* Mo<sub>2</sub>Zr Laves phase, (001)-plane biaxial strain: +1.2%: GGA-PBEsol density 8.724 g/cm³, mean distance to the nearest neighbour 2.804 Å, shortest distance from Mo to its first shell of neighbours 2.660 Å, longest distance from Mo to its first shell of neighbours 2.694 Å, strain normal to the (001) plane -1.416 %; vs observed: unstrained Mo2Zr (C15 Laves, Fd-3m): density 8605 kg/m³ (polycrystal, theoretical density from lattice constant, XRD)